monoclinic holmium platinum germanide (Ho2Pt9Ge3) [C2/c] by r²SCAN => density 16.39 g cm⁻³, formation energy with respect to competing phases 22 meV/atom, Fermi-level density of states 0.32 per eV per atom